Simulation summary

We ran Stillinger-Weber (force field) on Hg₅CdS₅Se (space group P3m1) and found that its lowest optical phonon frequency at Γ (imaginary shown as negative) is 27.34 1/cm. We ran rVV10 on C₁₀H₄F₂O₂S (space group Pnma) (at p = 6 GPa) and found that its calculated minimum direct band gap is 3.029 eV. When C₂₃H₁₁F₅O₂S₂ (space group P1̄) (at p = 1.5 GPa) is calculated with PET-OMat-S+D3(BJ) (machine-learned potential), the lowest optical phonon frequency at Γ (imaginary shown as negative) is -56.33 1/cm. When C₂H₆N₁₀O₂ (space group P1̄) (biaxially strained by -2% in the (001) plane) is calculated with TASK (remark: doubtful), the m_e* is 4.65 m_e. When ordered Ta₀.₅Nb₀.₅Pd₃ (space group P6̄m2) is calculated with r2SCAN+SOC, the N(E) within ~0.2 eV of E_F is 0.491 states/eV per atom. When ordered InP₀.₈₇₅As₀.₁₂₅ (space group Fmm2) is calculated with DFT-HSE06 (remark: doubtful: it includes the strain energy of another functional's geometry), the formation energy from the elements is -0.33 eV/atom. We ran DFT-PBEsol on Sc₄AsTe₄ (space group I4/m) and found that its N(E) within ~0.2 eV of E_F is 0.344 states/eV per atom. We ran DFT-r2SCAN on HgSn₂PbTe₄ (space group Cmmm) and found that its N(E) within ~0.4 eV of E_F is 0.272 states/eV per atom and its total-energy difference E − E(ordered P2/m) is 1.904 meV per atom.